PET-OMat-S (machine-learned potential) gives NiInGe (F-43m) a formation energy from the elements of -0.12 eV per atom.